DFT results

r²SCAN predicts that FrFeCoAs2 [P4/nmm] has a maximum magnetic moment on an individual atom of 2.82 Bohr magnetons, a spontaneous magnetization of 0.00 T, an unsigned degree of spin polarisation at E_F of 0.0 % and a magnetic energy difference ΔE = E_other − E_FM (lowest-energy other order) of -296 meV per magnetic atom.
r²SCAN predicts that Ba3Fe2ReO9 [P63/mmc] (remark: the magnetic order is undecided) has a maximum magnetic moment on an individual atom of 3.76 Bohr magnetons, a spontaneous magnetization of 0.00 T, an unsigned degree of spin polarisation at E_F of 0.0 % and a magnetic energy difference ΔE = E_other − E_FM (lowest-energy other order) of -1 meV per magnetic atom.
r²SCAN predicts that Li8Fe3Pd9 [R-3m] (remark: the magnetic order is undecided) has a maximum magnetic moment on an individual atom of 3.12 Bohr magnetons, a spontaneous magnetization of 0.39 T, an unsigned degree of spin polarisation at E_F of 29 % and a magnetic energy difference ΔE = E_other − E_FM (lowest-energy other order) of 0.0 meV per magnetic atom.
r²SCAN gives InMn2Ni4Sn [P4mm, No. 99] a maximum magnetic moment on an individual atom of 3.79 Bohr magnetons, a spontaneous magnetization of 0.98 T, an unsigned degree of spin polarisation at E_F of 25 % and a magnetic energy difference ΔE = E_other − E_FM (lowest-energy other order) of 5 meV per magnetic atom.